Computed values

Formula & Space group & Case & Method & Remark & Computed smallest direct gap [eV] \\
\hline
InScAlN$_3$ & P3m1, trigonal & - & PBE0 & - & 3.090 \\
Ge4SSe3 & Pmm2 & at 4.5 GPa & r2SCAN & doubtful: the gap is so narrow that the bands may be crossed or inverted & 0.770 \\
RbPb$_2$PBr$_2$ & P$\bar{6}$m2, hexagonal & +2% biaxial strain parallel to (0001) & GW (G0W0@PBE) & - & 0.454 \\
W$_2$MoO$_9$ & Cmmm, orthorhombic & - & PBEsol & - & 0.997 \\